Computed values

When Ge substituting for C (site 3 of 5) in WTi2Si2C5 (R3m) (1 in 20) is calculated with r2SCAN+SOC (remark: doubtful: it includes the strain energy of another functional's geometry), the energy of substitution is 3.67 eV.

When Te substituting for Sb (next to 4 Ga) in Ga5AlAs4Sb2 (P3m1) (1 in 8) is calculated with BEEF-vdW (remark: doubtful: it includes the strain energy of another functional's geometry), the energy of substitution is -0.11 eV.

When As substituting for Se (site 3 of 4) in NbWS2Se2 (P3m1) (1 in 16) is calculated with HSE (remark: doubtful: it includes the strain energy of another functional's geometry), the energy of substitution is 1.62 eV.

When Ti incorporated on the Ca sublattice in CaCu4In (F-43m, #216) (1/4 substitution) is calculated with rVV10 (remark: doubtful: it includes the strain energy of another functional's geometry), the energy of substitution is 0.87 eV.

We ran HSE on Ag incorporated on the In sublattice in Mg2Pd9In (P4/mmm, #123) (1/4 substitution) and found that its energy of substitution is 2.02 eV.

When Re incorporated on the Li sublattice in alpha-Li2O (1/32 substitution) is calculated with r²SCAN (remark: doubtful: it includes the strain energy of another functional's geometry), the energy of substitution is 8.56 eV.

When Bi incorporated on the Pb sublattice (site 1 of 3) in Pb5SnTe6 (P-3m1, #164) (1/15 substitution) is calculated with MACE-MPA-0 (machine-learned potential), the energy of substitution is 0.40 eV.

We ran LDA on Sb incorporated on the Ge sublattice in Zr2TiGeO8 (P2, #3) (1/4 substitution) (remark: doubtful: it includes the strain energy of another functional's geometry) and found that its energy of substitution is 1.47 eV.

We ran r²SCAN on a substitutional Pb atom in S (P3221, #154) (1/54 substitution) and found that its energy of substitution is -0.44 eV.

When Bi incorporated on the Te sublattice (next to 1 Au and 2 Sb) in BaAuSbTe3 (P21/m, #11) (1/12 substitution) is calculated with mBEEF, the energy of substitution is 0.80 eV.

We ran BEEF-vdW on Cl substituting for S (site 3 of 4) in LiMoS2 (P-1) (1 in 24) (remark: doubtful: it includes the strain energy of another functional's geometry) and found that its energy of substitution is 0.95 eV.

We ran GGA-PBEsol on S incorporated on the Se sublattice (site 1 of 2) in La6SnP2Se3 (P-1, #2) (1/9 substitution) and found that its energy of substitution is -0.36 eV.

When In substituting for Si (site 1 of 2) in HfWSi2C4 (P3m1) (1 in 8) is calculated with optB88-vdW (remark: doubtful: it includes the strain energy of another functional's geometry), the energy of substitution is 2.67 eV.

When Si incorporated on the P sublattice (next to 4 In) in In2AlN2P (Pm, #6) (1/4 substitution) is calculated with GGA-PBEsol, the energy of substitution is 1.44 eV.

We ran rVV10 on Ge substituting for Ga in InGaSSe (C2/m) (1 in 6) and found that its energy of substitution is 1.09 eV.

We ran MS1 on N incorporated on the C sublattice in Ti2CSb (R-3m, #166) (1/7 substitution) (remark: doubtful: it includes the strain energy of another functional's geometry) and found that its energy of substitution is -1.44 eV.